Simulation summary

Within r2SCAN, PtAg2Cu4 (I4/mmm, No. 139) is found to have a resistivity at 300 K of 5.9 μΩ cm.

TiSiTa2C4 (P2/m) (on the lattice of TiAlTa2C4) was studied in r2SCAN, where its resistivity at 300 K equals 29.3 μΩ cm.

Rh3In4 (R-3m, No. 166) was studied in PBEsol, where its resistivity at 300 K equals 11.6 μΩ cm.

Within r2SCAN, V3Cu (Cmmm, No. 65) (fixed V3Pd cell) is found to have a resistivity at 300 K of 41.6 μΩ cm.

beta-Sn (I41/amd) (-2% biaxial strain in the (110) plane) was studied in PBEsol, where its resistivity at 300 K equals 8.6 μΩ cm. Measurements on unstrained Sn (body-centred tetragonal, I41/amd) find a resistivity of 11.5 μΩ cm (298 K).

SrLaZn2Sb2 (P-3m1, No. 164) was studied in r2SCAN, where its resistivity at 300 K equals 77.7 μΩ cm.

Within PBEsol, AgSb2 (P-3m1) is found to have a resistivity at 300 K of 14.2 μΩ cm.

Within PBEsol, NbW (Pmm2) is found to have a resistivity at 300 K of 61.4 μΩ cm.

Within r2SCAN, NiAl7 (Fm-3m, No. 225) is found to have a resistivity at 300 K of 9.1 μΩ cm.

Within PBEsol, PtAu3 (Pmmm, No. 47) is found to have a resistivity at 300 K of 3.3 μΩ cm.

BaCd2AuZn (I4mm, No. 107) (fixed BaMg2AuZn cell) was studied in r2SCAN, where its resistivity at 300 K equals 28.3 μΩ cm.

Within r2SCAN, CuO (copper monoxide) (P42/mmc, No. 131) (+2.4% [001] uniaxial strain) is found to have a resistivity at 300 K of 34.7 μΩ cm.

Within r2SCAN, TiAlC2 (P4/mmm) is found to have a resistivity at 300 K of 19.2 μΩ cm.

Within PBEsol, BaZnSnSi2 (I-4m2) is found to have a resistivity at 300 K of 37.8 μΩ cm.

HfPt5Al (P4/mmm, No. 123) was studied in PBEsol, where its resistivity at 300 K equals 9.8 μΩ cm.

Ti2TaAl5 (Pmm2) was studied in r2SCAN, where its resistivity at 300 K equals 17.7 μΩ cm.

Within r2SCAN, YAl2Ge2 (P-3m1) is found to have a resistivity at 300 K of 18.1 μΩ cm.

TaNb3TiN5 (P3m1, No. 156) was studied in PBEsol, where its resistivity at 300 K equals 36.5 μΩ cm.

Within r2SCAN, Zr3IrCoNiAl3 (P-6, No. 174) is found to have a resistivity at 300 K of 37.9 μΩ cm.

Within PBEsol, SrMg2Y (Fm-3m, No. 225) is found to have a resistivity at 300 K of 43.1 μΩ cm.

HfTiIr4Zn2 (P4/mmm, No. 123) was studied in r2SCAN (remark: doubtful), where its resistivity at 300 K equals 12.9 μΩ cm.

Within r2SCAN, Ru2GeSn (P4/mmm, No. 123) is found to have a resistivity at 300 K of 10.4 μΩ cm.

CaPd7 (Fm-3m, No. 225) was studied in r2SCAN, where its resistivity at 300 K equals 16.3 μΩ cm.

W2N (ditungsten nitride) (Pmmn, No. 59) was studied in PBEsol, where its resistivity at 300 K equals 24.7 μΩ cm. In experiments on W2N (β, Fm-3m), the resistivity is 71 μΩ cm (298 K).